Simulation summary

Task: estimate the MACE-MPA-0 (machine-learned potential) result for orthorhombic LiZr₂NiIn [Cmmm, no. 65].
Answer: average volume per atom 18.7 A^3/atom

Q: What does rev-vdW-DF2 give for Ga2SeS [P-6m2] (-3.6% biaxial strain in the (0001) plane)?
A: The average volume per atom is 22.1 A^3/atom.